DFT results

[PBEsol] Fe2CoMnNi4 (No. 47): theoretical density = 8.746 g/cm³, mean nearest-neighbor separation = 2.441 Å, unit-cell edge length a = 3.439 Å, cell parameter along the b axis = 3.577 Å, cell length c = 7.103 Å, ⟨d⟩ from the Mn site to its 12 NNs = 2.521 Å
[PBE] PtNi2Cu (No. 187): theoretical density = 12.29 g/cm³, mean nearest-neighbor separation = 2.561 Å, unit-cell edge length a = 2.640 Å, cell length c = 8.415 Å, ⟨d⟩ from the Pt site to its 12 NNs = 2.651 Å